We ran r²SCAN on Ge on Zr's site in monoclinic ZrO2 (P21/c) (charge 0) and found that its Bader charge on a single Zr atom at 3.4 Å from the defect centre is 2.67 e, its Bader charge on a single Zr atom at 3.5 Å from the defect centre is 2.66 e, its Bader charge on a single O atom at 3.6 Å from the defect centre is -1.30 e, its avg. Bader charge (2 Zr sites, 3.6 Å from defect center) is 2.67 e, its Bader charge on a single O atom at 3.7 Å from the defect centre is -1.30 e and its Bader charge on a single Zr atom at 3.7 Å from the defect centre is 2.67 e.